First-principles data

ZnUO4 in R-3m, temperature: 600, doping: 20 | DFT-r2SCAN | hole power factor ratio, most favourable axis to randomly oriented grains 1.09
KAuTe in #63, temperature: 600, doping: 20 | DFT-r2SCAN | hole power factor ratio, most favourable axis to randomly oriented grains 2.76
RbAuTe in #63, temperature: 600, doping: 20 | DFT-r2SCAN | hole power factor ratio, most favourable axis to randomly oriented grains 2.93
KSnAs in #186, temperature: 600, doping: 20 | DFT-r2SCAN | hole power factor ratio, most favourable axis to randomly oriented grains 2.18